With r2SCAN, we obtain for BaAgAuSiSe4 in C2, No. 5 a volume of 27.2 Å³ per atom.
Calculations on CdTaN2 (cadmium tantalum nitride) in I41/amd, No. 141 with optB86b-vdW yield a calculated band gap of 0.00 eV.
Calculations on YSi2TaO8 in I-4m2, No. 119 with PBEsol yield a volume of 11.0 Å³ per atom.
With HSE06, we obtain for SrSe2 (strontium selenide) in C2/c, No. 15 a volume of 29.4 Å³ per atom.
With PBEsol, we obtain for Ca2N2H in C2/c, No. 15 a density of states within about 0.2 eV of the Fermi level of 0.317 states/eV per atom, a shear modulus (Hill average) of 30.93 GPa, a Young's modulus (Hill average) of 78.24 GPa, a Poisson's ratio (Hill average) of 0.265, a longitudinal speed of sound in a polycrystal of 6.201 km/s and a transverse speed of sound in a polycrystal of 3.507 km/s.
With PBEsol, we obtain for MnFe3 intermetallic in Pm-3m, No. 221 (remark: doubtful) a volume of 10.0 Å³ per atom.
With AM05, we obtain for La3Cd2 intermetallic in I4/mmm, No. 139 a volume of 29.8 Å³ per atom.
Calculations on CaF2-type platinum dialuminide (-3.6% [001] uniaxial strain, lateral dimensions fixed) with PET-OMAD-S (machine-learned potential) yield a lowest optical phonon at the zone centre (negative if imaginary) of 254.1 cm⁻¹.